Computed values

C2PCl9 (space group R-3m) was studied in HSE06, where its calculated direct band gap equals 4.77 eV and its calculated band-gap energy (incl. SOC) equals 4.70 eV.
Ca3Tm2UN6 (space group C2/m) was studied in HSE06 (remark: 4f levels left out), where its calculated direct band gap equals 2.86 eV, its calculated band-gap energy (incl. SOC) equals 2.61 eV and its calculated smallest direct gap including spin–orbit coupling (SOC) equals 2.65 eV.
Within HSE06, BaCdCl4 (space group P4/nbm) is found to have a calculated direct band gap of 5.45 eV and a calculated band-gap energy (incl. SOC) of 5.42 eV.
KLaFeAmO6 (space group F-43m) was studied in HSE06, where its calculated direct band gap equals 2.42 eV.